HSE predicts that the (100) surface of Cs3SbS3 (P213) (ending in S over 2 Cs, from the bulk band edges) has an E_vac − E_VBM of 4.22 eV.
r2SCAN+rVV10 gives tetragonal Hg₄SSe₂Te(110) (I4̄2m) (terminated by Hg₂TeS over Hg and, on the other side, terminated by Hg over 2 Se) an average surface formation energy of 0.31 J/m^2 and a tensile surface stress averaged over both faces and all in-plane directions of 0.3 N/m.